formula & symmetry & functional & result \\
\hline
K$_{4}$ZnCl$_{6}$ & #167 & r²SCAN & r²SCAN energy gap without spin-orbit interaction 4.96 eV \\
BaSiP$_{2}$ & #122 & r2SCAN+rVV10 & mean atoms-in-molecules (AIM) charge on Ba 1.38 e; mean atoms-in-molecules (AIM) charge on Si 1.93 e; mean atoms-in-molecules (AIM) charge on P -1.66 e \\
BaSrGa$_{2}$Ge$_{2}$ & #194 & r²SCAN & bare intraband plasma frequency ħω_p 3.17 eV; lowest principal unscreened plasma frequency 3.08 eV; ħω of the lowest plasmon 11.70 eV; solar energy absorption of an opaque layer 57 %; VLT (10 nm film) 27 %; hyperbolic spectral bandwidth Δ(ħω) 0.00 eV \\
SrIr$_{4}$SnP$_{2}$ & #123 & r²SCAN & imaginary part of the interband dielectric function at 3 eV 17; imaginary part of the interband dielectric function at 5 eV 7.5 \\
CoMnGaO$_{4}$ & #91 & r2SCAN+U & 3d-projected electron count per Co site in the occupied bands 7.2; occupied Co 3d band centre relative to the VBM -3.49 eV; 3d-projected electron count per Mn site in the occupied bands 4.9; occupied Mn 3d band centre relative to the VBM -4.24 eV; 4s-projected electron count per Ga site in the occupied bands 0.5; occupied Ga 4s band centre relative to the VBM -7.22 eV \\
LiTlPo & #129 & r2SCAN+rVV10 shifted to the HSE06 gap & calculated absorption threshold measured from the band-gap energy 0.55 eV; photon energy hν at the 10 per micron onset of direct absorption 2.01 eV; absorption coefficient at 589 nm from direct transitions 17 per μm; ideal solar cell efficiency for a 0.5 μm thick absorber with direct absorption only 17.3 % \\
C$_{12}$H$_{16}$FNO$_{4}$ & #2 & r2SCAN+rVV10 & electron DOS effective mass 8.9 m_e; effective conduction band density of states (300 K) 6.7e+20 cm⁻³; energy separation between the two lowest conduction bands 0.15 eV; m$_{h}$ 8.1 m_e; m*$_{DOS}$,h 7.5 m_e; VB effective density of states at 300 K 5.2e+20 cm⁻³ \\
PtAgZn2 & P4/mmm & r²SCAN & imaginary part of the interband dielectric function at 3 eV 11; imaginary part of the interband dielectric function at 5 eV 6.2 \\
Ga2SiSe & I-42d & r²SCAN & valence-band hole effective mass within the ab plane 0.45 m_e; effective mass of holes in the c direction 0.55 m_e \\
AgTi(SO$_{4}$)$_{2}$ & #12 & r2SCAN+U & formation energy relative to the convex hull 16 meV per atom; crystallographic density D$_{x}$ 3.66 g/cm^3 \\
Ba$_{6}$AuBi$_{2}$I$_{3}$ & #12 & r2SCAN+rVV10 & Bader volume averaged over Ba sites 31.6 Å³; Bader volume averaged over Au sites 51.3 Å³; Bader volume averaged over Bi sites 61.1 Å³; Bader volume averaged over I sites 56.6 Å³ \\
C$_{17}$H$_{16}$O$_{4}$S$_{2}$ & #15 & HSE06 & calculated bandgap energy 3.6 eV \\
Co3RhSe8 & C2/m & r2SCAN+rVV10 & net magnetic moment μ 0.0 μB per atom \\
Sr$_{2}$AgZn & #225 & r²SCAN & imaginary part of the interband dielectric function at 3 eV 7.1; imaginary part of the interband dielectric function at 5 eV 4.3 \\
CsTlPb & #8 & r²SCAN & CIE L* 73; colour parameter a* 0.00; CIELAB b* (+ yellow, − blue) 3; colour coordinate C* (CIELAB) 3 \\
CaFePoO$_{6}$ & #163 & r2SCAN+U & magnetic moment on the iron atom 3.35 μ_B \\